DFT results

third transition state in the aqueous cleavage of the Ti-N bond of Ti(OH)3-NHTi(OH)3 (a cluster model of the oxidised surface of a nitride of Ti) by H2PO4⁻, 3 further explicit waters, etchant at 1 mol/L, a path on which the metal first binds the new group; at this point: Ti-N breaks | B3LYP-D4/C-PCM | distance between the central Ti and the leaving N: 3.157 angstrom | imaginary frequency magnitude: 52 cm^-1